At the DFT (LDA) level, C14H8O2 (P21/c, #14) (P = 0.5 GPa) shows a calculated VBM–CBM gap of 1.9 eV. At the PBEsol+DMFT level, Hf3In3Pd2 (P-62m, #189) shows a calculated VBM–CBM gap of 0.0 eV.